[HSE06] ordered Pd2Si0.5Ge0.5 (space group Imma): formation energy = -0.7 eV/atom
[vdW-DF3-opt1] InTaSe4 (space group P2/c): formation energy = -0.5 eV/atom
[HSE06] SnCdSe2 (space group Pmmn) (remark: doubtful: it includes the strain energy of another functional's geometry): formation energy = -0.5 eV/atom
[PET-MAD-S 1.6 (machine-learned potential)] Pt6CdAg3 (space group Pm): formation energy = -0.1 eV/atom
[LDA] ordered Si0.5Ge0.5S2 (space group I41/a): formation energy = -0.5 eV/atom
[r²SCAN+D4] RbK2Cu3AsP (space group R3m): formation energy = -0.4 eV/atom
[HSE06] Ag3CuAl4 (space group P4/mmm) (remark: doubtful: it includes the strain energy of another functional's geometry): formation energy = 0.0 eV/atom
[PET-OMAD-S (machine-learned potential)] ordered BeSe0.75S0.25 (space group Amm2): formation energy = -0.8 eV/atom
[PET-OMAD-S+D3(BJ) (machine-learned potential)] Li2TlGaS4 (space group I-4): formation energy = -0.9 eV/atom
[PBEsol] Ti3Ag5 (space group Amm2): formation energy = 0.1 eV/atom
[BLYP] BaSr2CaTe4 (space group Cmmm): formation energy = -1.8 eV/atom
[AM05] Nb2Mo2V3CrC4 (space group I4mm) (remark: doubtful: it includes the strain energy of another functional's geometry): formation energy = -0.3 eV/atom
[HSE06] ordered Ga0.8Al0.2P (space group I-4): formation energy = -0.6 eV/atom
[HSE06] Li2SnSSe2 (space group Imm2): formation energy = -0.9 eV/atom
[r2SCAN] SrCrF6 (space group R-3m): formation energy = -3.3 eV/atom
[r²SCAN+D3(BJ)] BaRaCaWO6 (space group F-43m): formation energy = -3.1 eV/atom
[HSE06] CSi3 (space group Cm): formation energy = 0.2 eV/atom
[PBEsol] SrMgPtGe2 (space group I-4m2): formation energy = -0.7 eV/atom
[optB86b-vdW] V2CSn (space group R-3m): formation energy = -0.4 eV/atom
[r2SCAN] BaLaPd6Au4 (space group Immm): formation energy = -0.6 eV/atom
[r2SCAN] SrZrSe2 (space group P63/mmc): formation energy = -1.7 eV/atom
[HSE06] Ti4WCo3 (space group P4/mmm): formation energy = -0.1 eV/atom
[HSE06] LaNiRuSn2 (space group I-4m2): formation energy = -0.5 eV/atom
[r²SCAN+D4] Sr2OPo (space group P4/nmm): formation energy = -2.4 eV/atom
[r2SCAN] Rh6GaSn (space group Cmmm): formation energy = -0.3 eV/atom
[HSE06] PdIr7Si4 (space group I-42m): formation energy = -0.6 eV/atom
[HSE06] RbAg2YCl6 (space group R-3): formation energy = -1.7 eV/atom
[r²SCAN+rVV10] Ir4Mg3In5 (space group P-43m): formation energy = -0.2 eV/atom
[LDA] ordered Sr0.75Ca0.25Cl2 (space group I4/mmm): formation energy = -2.9 eV/atom
[PET-OMat-S (machine-learned potential)] TaNi2In (space group Fm-3m): formation energy = -0.2 eV/atom
[PBEsol] TiNbNi (space group Ima2): formation energy = -0.3 eV/atom
[r2SCAN] Cs2SICl3Br2 (space group Fmm2): formation energy = -1.1 eV/atom